Calculated properties

We ran GGA-PBE on Sb substituting for Ge in Ni4GeSi3 (space group R3) (1 in 4) (remark: doubtful: it includes the strain energy of another functional's geometry) and found that its substitution energy E_sub is 1.44 eV.

We ran r2SCAN meta-GGA on an Al substitutional on Si in SrSi2 (strontium disilicide) (space group P4132, no. 213) (1 out of 16) (remark: doubtful) and found that its substitution energy E_sub is 0.06 eV.

When a Sb substitutional on P (next to 4 Ga) in ordered Ga0.75Al0.25P (space group P-4m2, no. 115) (1 out of 16) is calculated with BLYP (remark: doubtful: it includes the strain energy of another functional's geometry), the substitution energy E_sub is 1.01 eV.

We ran r2SCAN meta-GGA on a Sn substitutional on Ti in ordered Hf0.5Ti0.5N (space group P-6m2, no. 187) (1 out of 9) and found that its substitution energy E_sub is 7.06 eV.

We ran PET-OMat-S (machine-learned potential) on an As substitutional on C (site 4 of 4) in SnSi5C4Ge2 (space group P3m1, no. 156) (1 out of 12) and found that its substitution energy E_sub is 0.21 eV.

When a Ge substitutional on Ga in InGaAl2N4 (space group P-42m, no. 111) (+1% (001) epitaxial strain, dopant fraction 1/4) is calculated with PET-OMat-S (machine-learned potential), the substitution energy E_sub is 1.07 eV.

We ran GGA-PBEsol on a Si substitutional on Al (next to 2 Al, 3 As and 3 P) in In2Al4PAs5 (space group P3m1, no. 156) (1 out of 12) and found that its substitution energy E_sub is 0.93 eV.

We ran r2SCAN meta-GGA on Ta substituting for Re in ReO3 (space group P6322) (under +1.5% of biaxial strain in the (0001) plane, 1 in 6) and found that its substitution energy E_sub is -4.10 eV.

We ran PET-OMat-S+D3(BJ) (machine-learned potential) on a Se substitutional on P (next to 3 Al and 1 Ga) in Ga2AlP3 (space group P63mc, no. 186) (1 out of 18) and found that its substitution energy E_sub is 0.09 eV.

We ran MACE-MPA-0+D3(BJ) (machine-learned potential) on a Ni substitutional on Ir in IrSi (iridium monosilicide) (space group P213, no. 198) (1 out of 16) and found that its substitution energy E_sub is 0.41 eV.

We ran optB88-vdW on a P substitutional on Si (site 1 of 3) in ordered Ge0.7Si0.3 (space group Cm, no. 8) (1 out of 9) (remark: doubtful: it includes the strain energy of another functional's geometry) and found that its substitution energy E_sub is 0.51 eV.

We ran PW91 on In substituting for Sn in Cu3Sn (space group P63/mmc) (1 in 6) (remark: doubtful: it includes the strain energy of another functional's geometry) and found that its substitution energy E_sub is 0.02 eV.

We ran MACE-MPA-0 (machine-learned potential) on a Bi substitutional on Sn in ZnSnO3 (zinc metastannate) (space group C2/m, no. 12) (1 out of 6) and found that its substitution energy E_sub is 2.13 eV.

We ran GGA-PBEsol on a Zr substitutional on Hf (site 2 of 3) in HfTaCN (space group P1, no. 1) (1 out of 6) and found that its substitution energy E_sub is 0.02 eV.

When La substituting for Na in NaCu2 (space group Fd-3m) (1 in 8) is calculated with MACE-MPA-0 (machine-learned potential), the substitution energy E_sub is -0.64 eV.

When Pb substituting for Bi in NiAs-type NiBi (space group P63/mmc) (1 in 16) is calculated with GGA-PBEsol, the substitution energy E_sub is 0.20 eV.

When a B substitutional on N in Ti2CN (space group R-3m, no. 166) (1 out of 7) is calculated with SevenNet-l3i5 (machine-learned potential), the substitution energy E_sub is 2.77 eV.

When a Ta substitutional on W in WMoSe2Te2 (space group P3m1, no. 156) (1 out of 4) is calculated with rev-vdW-DF2, the substitution energy E_sub is -0.73 eV.

When a Sb substitutional on Se in Cu2AlGaSe4 (space group I-4, no. 82) (1 out of 16) is calculated with r2SCAN meta-GGA (remark: doubtful: it includes the strain energy of another functional's geometry), the substitution energy E_sub is 1.96 eV.

We ran DFT-LDA on Co substituting for Ni in NiSi2 (space group Fm-3m) (1 in 8) and found that its substitution energy E_sub is -0.81 eV.

When Ga substituting for As in SrPtAs (space group P63/mmc) (1 in 8) is calculated with GGA-PBE (remark: doubtful), the substitution energy E_sub is 0.73 eV.

We ran r2SCAN meta-GGA on Bi substituting for Sn (site 1 of 2) in Sn2Si4CGe5 (space group P1) (1 in 4) (remark: doubtful: it includes the strain energy of another functional's geometry) and found that its substitution energy E_sub is 1.02 eV.

When a Pd substitutional on Co in cubic Laves phase TaCo2 (1 out of 16) is calculated with r2SCAN+rVV10 (remark: doubtful), the substitution energy E_sub is 0.51 eV.

When a Zn substitutional on Al in B2 AlNi (1 out of 16) is calculated with r2SCAN meta-GGA, the substitution energy E_sub is 0.89 eV.